Calculated properties

With optB88-vdW//rev-vdW-DF2, we obtain for IrF6* → IrF5* + F* on Ir(211) precovered with 7.3 CO/nm² (lateral cell area: 1.09 nm²) (remark: the same calculation in rev-vdW-DF2 missed its lab check on clean surfaces' barriers; the layer has a lower arrangement that the search missed; the barrier may be too high, as the path starts above the reactants' lowest state; the layer rearranges into a higher form than its reference, and a lower one may exist) an activation energy from the adsorbed reactant of 0.72 eV.

Calculations on the dissociation of adsorbed HCOOH into adsorbed COOH and H on Rh(211) at an EtCp precoverage of 1.7 nm⁻² (lateral cell area: 1.78 nm²) with rev-vdW-DF2 (remark: this method missed its lab check on clean surfaces' barriers) yield an activation energy from the adsorbed reactant of 0.16 eV and a reverse barrier height, Eb,rev, from products at infinite separation on the surface of 0.82 eV.